cleavage of the Al–O bond by aqueous Cl⁻ in the Al(OH)2(H2O)-OAl(OH)2(H2O) cluster model of Al2O3, 3 additional explicit waters, etchant concentration 1 mol/L, via initial coordination of the entering group to the metal | PBE0-D3(BJ)/SMD//B3LYP-D4 (remark: this method missed its lab check; includes the metal's uptake of water; the metal may hold too few waters; forms with a further bridge, which can be much lower, were left out) | ΔG of the reactant complex vs. separated reactants (25 °C) -14.7 kJ mol⁻¹ | activation free energy from the separated reactants to the first transition state (Al–Cl bond formation) at 25 °C 8.1 kJ mol⁻¹ | G_rel of the intermediate after coordination of a new non-water ligand to the metal and before bond cleavage (25 °C, reference: separated reactants) -0.1 kJ mol⁻¹ | G_rel(TS2) at 25 °C (Al–O bond rupture, isolated reactants = 0) 32.8 kJ mol⁻¹ | free energy of the product complex with respect to the isolated reactants at 25 °C 11.1 kJ mol⁻¹
α-Al2O3 [R-3c], interstitial C, net spin 1 μB at charge -1 and 0 μB at charge -2 | HSE06 + one-dimensional multiphonon theory (remark: depends on where the coupling is taken; such values missed their lab check badly, and real capture can be far faster) | direct multiphonon electron capture cross-section at 300 K, charge state -1 3.7e-18 cm² | direct multiphonon electron capture cross-section at 150 K, charge state -1 7.3e-19 cm² | direct multiphonon electron capture cross-section at 450 K, charge state -1 8.3e-18 cm² | nonradiative electron capture coefficient at 300 K, direct multiphonon emission, for a center initially in charge state -1 6.9e-11 cm³/s | Eσ for electron capture near 300 K, initial charge state q = -1 0.06 eV
Ni(CH2CHCH2)(CH2CHCH)/Ni(111) | r2SCAN+rVV10//rev-vdW-DF2 (remark: the same calculation in rev-vdW-DF2 missed its lab check) | reaction energy of formation from solid nickel, gaseous CH4 and gaseous H2 5.80 eV
pre-reaction complex for the gas-phase abstraction reaction YCl3 + SiH3 → YCl2 + SiH3Cl, in the doublet electronic state | ωB97X-D3(BJ) | entropy minus the summed entropies of the isolated reactants, all at 1 bar and 298 K -115.8 J/(mol K) | yttrium–silicon interatomic distance for the additional bond joining the reactants 3.05 Å | MBO of the extra Y–Si bond between the two reactants 0.35 | net Hirshfeld charge on the first reactant moiety -0.17 e | fragment spin population of reactant 1 0.32
one added water molecule (whole or as two hydroxyls) in amorphous In-Zn oxide (In:Zn = 5:1), at a site beside a void where it rests at charge 0 as two hydroxyls, with O bonded to In at 2.12 Å, In at 2.12 Å, In at 2.19 Å, and O bonded to Zn at 2.13 Å, Zn at 2.15 Å, In at 2.16 Å | r2SCAN (remark: a learned potential made the glass; not checked against measurements, and a related check on crystals missed; one site in one model) | energy difference ΔE (two hydroxyls minus intact molecule) -0.46 eV
AlMe2Cl adsorbed on amorphous SiO2 with 4.1 Si-CH3 per nm², associative (non-dissociative) adsorption at 0.69 nm⁻² | r2SCAN+rVV10 (remark: one small patch, and a learned potential made the glass) | adsorbate net charge from Bader analysis 0.02 e | vacuum-level change caused by the adsorbate 0.81 eV
initially adsorbate-free Cu(111) slab with F added at an areal density of 1.5 nm⁻², recoil ejection of Cu from the surface, kick along the outward normal to the Cu atom, which has 9 Cu-Cu and 1 Cu-F bonds to the surface and lies 1.40 Å below the highest atom, 0.66 nm² cell at 0 K | PBEsol on r2SCAN geometries (remark: the same calculation in r2SCAN missed its lab check on differences between elements' cohesive energies) | vertical dissociation energy for removing a neutral copper atom at fixed geometry 4.81 eV
(CH3)3CN* → CH3C(CH2)(CH3)N* + H* on the Al-terminated Al3Ta(110) surface | RPBE//rev-vdW-DF2 (remark: not checked against measurements) | ΔE of reaction with adsorbates at infinite separation 0.98 eV